Simulation summary

According to PBEsol, Ca2NiSi3 in Fmmm has a mean atomic volume of 19.4 Å³ per atom. According to r2SCAN, BaAcS2 in R-3m has a mass density of 5.85 g/cm³, a decomposition energy ΔEd (compound minus competing phases) of 0 meV atom⁻¹, a cohesive energy of 5.23 eV atom⁻¹ and a Fermi-level density of states of 0.37 per eV per atom. At the r2SCAN+rVV10 level, K2BaO2 in P-3m1 shows a magnetization M of 0.00 μB/atom. According to r2SCAN+rVV10, a neutral Al vacancy in AlTe in C2/m (Al-rich) has an E_f of 1.18 eV. At the r2SCAN+rVV10 level, Cs2Cu3Au3S4 in P-1 shows a mean atomic volume of 26.9 Å³ per atom. According to the study of adsorption in HSE06+D4 (starting from r2SCAN's structures), BeZnSi2As4(100) in I-4 has a HSE06-D4 adsorption energy of CO of -0.82 eV. At the HSE06 level, NbO(AsO4) in Pna21 shows a calculated lowest direct bandgap of 4.43 eV. According to r2SCAN+rVV10, CsV7Cr2Sn7Sb4 in Cmmm has a modulus of rigidity (G) of 31 GPa and a modulus of elasticity in tension of 75 GPa. At the r2SCAN level, TiV2W in Fm-3m (face: (1 0 0)) shows a surface energy of the most stable (100) termination of 1.80 J/m^2 and a (100) work function for the energetically most favorable termination of 3.39 eV. At the HSE06 level, CsTlTe in P21/m shows a calculated band gap of 1.92 eV. According to r2SCAN+rVV10, Ag2PbMgS4 in I-4 has a mean atomic volume of 24.3 Å³ per atom. At the r2SCAN+rVV10 level, Na3ScCl6 in C2/m (no spin) shows a calculated band gap of 4.28 eV. According to RPA, on RPBE's structures, L10 PdAu(101) (sites: 1) has an adsorption energy of OH in the random phase approximation of 0.78 eV. According to HSE06, CdZnGe2As4 in I-4 (without spin polarization) has a calculated lowest direct bandgap of 0.68 eV and a mass density of 5.38 g/cm³. At the r2SCAN level, CuIn4Nb5O20 in P2/c shows a maximum local magnetic moment of 1.02 μ_B, a saturation magnetization of 0.00 T and an energy of the lowest non-ferromagnetic order relative to the ferromagnetic state of -8 meV per magnetic atom. According to HSE06, Lu2GeO5 in C2/c has a calculated lowest direct bandgap of 5.55 eV and a calculated Eg (with SOC) of 5.53 eV.